C12H20ClN5 (P-1)
functional: r²SCAN+rVV10
effective mass of electrons at an angle of 18° to the crystallographic b axis: 16 m_0
effective mass of electrons at an angle of 13° to the crystallographic c axis: 25 m_0

Ba(BF$_{4}$)F (Pmn2$_{1}$, No. 31)
functional: r²SCAN
effective electron mass in the b direction: 0.57 m_0
m$_{e}$* along a: 0.59 m_0
electron effective mass m$_{e}$* along the c direction: 0.69 m_0

SrMnF$_{5}$ (C2/c, No. 15)
functional: r²SCAN+U
effective electron mass in the b direction: 3.0 m_0

K$_{4}$TlPu$_{3}$O$_{12}$ (Fmmm, No. 69)
functional: r²SCAN
effective electron mass in the b direction: 3.1 m_0
m$_{e}$* along a: 4.1 m_0
electron effective mass m$_{e}$* along the c direction: 16 m_0